crystal & space group & case & method & remark & smallest-magnitude principal value of the ⁹¹Zr hyperfine tensor [MHz] & zirconium-91 principal hyperfine coupling (intermediate in magnitude) [MHz] & largest-magnitude principal value of the ⁹¹Zr hyperfine tensor [MHz] \\
\hline
HfZrO4 & Pc & W–vacancy complex (WHf–VHf), polar orthorhombic phase, Hf and Zr in alternate (001) planes, charge -1, spin 1/2, about C1 symmetry, nucleus: Zr with 7 O at 2.03 to 2.30 Å, 4.17 Å from the atom with the most spin & HSE & this charge is never the stable one; the isotropic part is numerically unsure by about 3 MHz; the isotropic part lacks core polarization & -12.1 & -12.3 & -20.6 \\
monoclinic ZrO2 & P21/c & Al on Zr's site next to La on Zr's site, charge -1, spin 1/2, about C1 symmetry, nucleus: Zr with 7 O at 2.08 to 2.22 Å, 3.1 Å from the atom with the most spin & HSE & this charge is never the stable one; the isotropic part is numerically unsure by about 3 MHz; the isotropic part lacks core polarization & 5.26 & 5.53 & 6.20 \\